First-principles data

low-cristobalite SiO2(101) (single-silanol coverage: 4.9 nm⁻²), band of the rock of CH3 bonded to Si (mixed with the antisymmetric Si-C stretch of CH3 bonded to Si; the 2nd highest in wavenumber of 3 such; 2 modes per cell) at the reacting site before the step O-SiMe3* + SiH(NMe2)3 → O-SiH(NMe2)2* + SiMe3(NMe2) (earlier: SiMe3(NMe2) binds at O-H and loses NMe2 as HNMe2), 1.6 nm² supercell / GGA-PBEsol (remark: such values missed their lab check in r2SCAN+rVV10) / intensity-weighted average harmonic wavenumber: 739 cm⁻¹